Calculations on ilmenite CdSnO$_3$ with r2SCAN+U yield a shear modulus of 49 GPa and an E of 134 GPa.

Calculations on Mg1 Pr1 Sn1 (No. 139) with DFT-r2SCAN yield a formation energy of -0.7 eV/atom.

Calculations on As1 In1 O4 (No. 14) with DFT-r2SCAN yield a theoretical E$_g$^dir of 1.34 eV.

Calculations on Cu5Ge (P-62m) with DFT-r2SCAN yield an incompressibility of 152 GPa.

With r2SCAN's bands fitted to HSE06's (with spin-orbit coupling), we obtain for ordered Ge$_{0.5}$Si$_{0.5}$S$_2$ (No. 82) a band gap used in the calculation (HSE06 with spin-orbit coupling) of 3.56 eV.

Calculations on Co1 O3 Y1 (No. 62) with r2SCAN, harmonic yield a lowest zone-centre optical mode frequency calculated with r2SCAN (negative if imaginary) of 122 cm-1, a r2SCAN maximum zone-center phonon frequency without the nonanalytic correction of 652 cm-1, a DFT (r2SCAN) frequency of the lowest-lying period-doubling lattice mode (imaginary taken as negative) of 84 cm-1, a largest imaginary phonon frequency (r2SCAN, given as negative, 0 if none) of 0 cm-1, a phonon cutoff frequency from r2SCAN of 658 cm-1 and a phonon DOS centroid (r2SCAN) of 378 cm-1.

With DFT-r2SCAN, we obtain for SrMgSn (Pnma) (remark: only rough, in a semimetal) an intermediate-to-maximum principal plasma frequency ratio of 0.78.

With Slack's formula on r2SCAN's elastic constants, we obtain for La4 O4 S3 (No. 38) a phonon thermal conductivity at T = 300 K (Slack model) of 3.7 W m⁻¹ K⁻¹.

With Boltzmann equation in r2SCAN, we obtain for Cd2 O3 Sr1 (No. 63) an off-diagonal share of the lattice thermal conductivity at 300 K from r2SCAN Boltzmann transport of 6.30 %, an anisotropy factor κ$_{lat}$(max)/κ$_{lat}$(min) at T = 300 K from the BTE with the r2SCAN meta-GGA of 2.33, a smallest eigenvalue of the κ$_L$ tensor at 300 K (r2SCAN-BTE) of 3.59 W m⁻¹ K⁻¹, a mean phonon Γ/ω at 300 K (r2SCAN BTE) of 6.29 % and a mean phonon thermal conductivity at 300 K calculated with the r2SCAN functional of 5.31 W m⁻¹ K⁻¹.

Calculations on Pr3Ni2B2N3 (I4/mmm) with DFT-r2SCAN yield an atomic volume of 14 Å³ per atom.

With derived from AMSET without the carriers' screening of phonons (r2SCAN's bands fitted to HSE06's, with spin-orbit coupling), and from the phonons' Boltzmann equation (r2SCAN+rVV10), we obtain for chalcopyrite MgGeP$_2$ a figure of merit zT at 300 K and optimal hole doping, with κ$_l$ from first principles of 0.0123.

Calculations on Ga3 Li2 Ni7 (No. 69) with DFT-r2SCAN yield an incompressibility of 156 GPa.

Calculations on the (010) surface of NaScCl4 (Pbcn) with DFT-r2SCAN yield a surface energy of 0.2 J m-2.

Calculations on As2 Ba3 O8 (No. 166) with Boltzmann equation in r2SCAN yield an off-diagonal share of the lattice thermal conductivity at 300 K from r2SCAN Boltzmann transport of 18.94 %, an anisotropy factor κ$_{lat}$(max)/κ$_{lat}$(min) at T = 300 K from the BTE with the r2SCAN meta-GGA of 1.22, a lattice thermal conductivity along the least conductive direction at 300 K (r2SCAN) of 1.34 W m⁻¹ K⁻¹, a mean phonon Γ/ω at 300 K (r2SCAN BTE) of 4.46 % and a Tr(κ$_L$)/3 at 300 K from DFT (r2SCAN) and the Boltzmann transport equation of 1.44 W m⁻¹ K⁻¹.

With r2SCAN+U, we obtain for CuCrTeO6 (Pnn2) a largest atomic magnetic moment of 2.28 μB, a saturation magnetic polarisation J$_s$ of 0.13 T, a magnitude of the spin polarization at the Fermi level of 100 % and a ferromagnetic stabilization energy relative to the lowest competing magnetic order of -88 meV per magnetic atom.

Calculations on the (11$\bar{2}$0) surface plane of Bi3 Se6 Y1 (No. 148) with r2SCAN+rVV10 yield an ionization potential (IP) of 5.5 eV.

With DFT-r2SCAN, we obtain for the (10$\bar{2}$) surface plane of Bi1 O9 Ta3 (No. 11) an ionization potential (IP) of 6.9 eV.

Calculations on Mg2WO5 (Cmcm) with Boltzmann equation in r2SCAN yield an off-diagonal share of the lattice thermal conductivity at 300 K from r2SCAN Boltzmann transport of 19.35 %, an anisotropy factor κ$_{lat}$(max)/κ$_{lat}$(min) at T = 300 K from the BTE with the r2SCAN meta-GGA of 2.25, a smallest eigenvalue of the κ$_L$ tensor at 300 K (r2SCAN-BTE) of 2.31 W m⁻¹ K⁻¹, a mean phonon Γ/ω at 300 K (r2SCAN BTE) of 4.49 % and a mean phonon thermal conductivity at 300 K calculated with the r2SCAN functional of 3.39 W m⁻¹ K⁻¹.

Calculations on Cr1 Ge1 Nb1 (No. 189) (wavelength: 633, thickness: 10) with PBEsol, from the optical spectrum yield an intraband plasma frequency of 1.86 eV.

With DFT-r2SCAN, we obtain for Co1 Ga1 Mn1 (No. 164) an incompressibility of 128 GPa.

Calculations on I3 Ir2 La4 (No. 164) with phonons alone in r2SCAN, at 300 K yield a r2SCAN electron mean free path at 300 K of 2.4 nm.

Calculations on Er1 Pd1 Sb1 (No. 216) with r2SCAN+rVV10 (remark: 4f moments left out) yield a magnetic moment of 0.0 μ_B/atom.

Calculations on Cu2 Ge1 Te4 Zn1 (No. 82) with DFT-r2SCAN yield a formation energy of -0.2 eV/atom.

With DFT-r2SCAN, we obtain for Ca1 Zn11 (No. 141) a ρ(300 K) for 8 nm × 8 nm wire (r2SCAN, SOC-corrected where applicable) of 37.4 μΩ cm, an electron Drude lifetime τ$_D$ at T = 300 K from r2SCAN, with spin–orbit correction if any of 16.8 fs, a phonon-limited resistivity at 77 K from the Ziman formula (r2SCAN, including any spin-orbit correction) of 2.69 μΩ cm, a plasma frequency ω$_p$ (r²SCAN, with any spin-orbit correction) of 4.33 eV, a d ln ρ$_e$-ph/dT at T = 300 K (r2SCAN, SOC-corrected where applicable) of 0.355 % per K and a resistivity anisotropy ρ$_{max}$/ρ$_{min}$ (r2SCAN, with any spin-orbit correction) of 1.27.